When ScBe3As3 (R-3) is calculated with DFT-r2SCAN, the net spin moment is 0.00 Bohr magnetons per atom.
We ran r2SCAN+rVV10 on O5UV (Pma2) and found that its net spin moment is 0.00 Bohr magnetons per atom.
We ran r2SCAN+rVV10 on Sb2S3 (Pna21) and found that its net spin moment is 0.00 Bohr magnetons per atom.
When B4Co4Y (P42/nmc) is calculated with DFT-r2SCAN (remark: the magnetic order is undecided), the net spin moment is 0.00 Bohr magnetons per atom.
When CsNb2NdO7 (P4/mmm) is calculated with DFT-r2SCAN (remark: 4f moments left out), the net spin moment is 0.00 Bohr magnetons per atom.
When IrTe2 (Pa-3) is calculated with DFT-r2SCAN, the net spin moment is 0.00 Bohr magnetons per atom.
We ran HSE06+D3 on Bi3Mg5SbZn (P3m1) and found that its net spin moment is 0.00 Bohr magnetons per atom.
We ran r2SCAN+D4 on Al2Br8Hg7 (P-1) and found that its net spin moment is 0.00 Bohr magnetons per atom.
We ran DFT-PBE on PtSn4 (Ccce) and found that its net spin moment is 0.00 Bohr magnetons per atom.
When tetragonal double perovskite CdO6Sr2W is calculated with DFT-r2SCAN, the net spin moment is 0.00 Bohr magnetons per atom.
When Be2AlB (I4mm) is calculated with DFT-r2SCAN, the net spin moment is 0.00 Bohr magnetons per atom.
When B6W (Pnnm) is calculated with DFT-PBE, the net spin moment is 0.00 Bohr magnetons per atom.